DFT results

Task: estimate the r2SCAN result for U3O6F (Immm).
Answer: ρ 11.33 g/cm³, signed distance to the hull of all other phases (positive above) 23 meV per atom, cohesion energy 7.06 eV/atom and electronic density of states at the Fermi level N(E_F) 0.55 per eV per atom